Ba2CuWO6 (space group I4/mmm) | DFT (r2SCAN) | hole mass (in the ab plane): 4.7 m_e | hole mass (along c): 0.85 m_e
NaBe2F5 (space group C2) | DFT (r2SCAN) | hole mass (at 5° from c): 3.3 m_e | hole mass (along b): 5.7 m_e
Zr2ON2 (space group C2) | DFT (r2SCAN) | hole mass (at 8° from the normal to the ab plane): 1.9 m_e | hole mass (along b): 3.5 m_e | hole mass (at 8° from a): 4.1 m_e
TlPdPaS3 (space group Cmcm) | r²SCAN+rVV10 | hole mass (along c): 1.0 m_e | hole mass (along b): 1.7 m_e | hole mass (along a): 2.7 m_e
Hf(HPO4)2·H2O (space group P21/c) | r²SCAN+rVV10 | hole mass (along b): 3.5 m_e
SrH4P2O6 (space group P-1) | r²SCAN+rVV10 | hole mass (at 20° from [1−10]): 4.0 m_e | hole mass (at 18° from the normal to the bc plane): 10 m_e | hole mass (at 17° from c): 18 m_e
C18H28N4O2S2Si (space group P-1) | r²SCAN+rVV10 | hole mass (at 23° from [1−11]): 5.5 m_e | hole mass (at 13° from [011]): 10 m_e | hole mass (at 20° from a): 10 m_e
Nb3Si(PO4)6 (space group R3) | DFT (r2SCAN) | hole mass (in the ab plane): 27 m_e | hole mass (along c): 6.4 m_e